## CdS (P63mc), wurtzite structure, in tension along [0001], other stresses relaxed
DFT (r2SCAN) results
small-strain Young's modulus: 64 GPa

## AlP (aluminum phosphide) (F4̄3m, No. 216), in tension along [100], other stresses relaxed
DFT (r2SCAN) results
small-strain Young's modulus: 94 GPa